formula	space group	method	remark	ΔEf [eV/atom]
BaPtAs2	P2/m	MS2	-	-0.87
YTiIr₂Al	I4̄m2	BEEF-vdW	-	-0.87
Nb₂Fe₃Co	R3̄m	GGA-PBEsol	-	-0.20
Hf₂ZrTa₃Mn₆	Cmmm	optB88-vdW	doubtful: it includes the strain energy of another functional's geometry	-0.22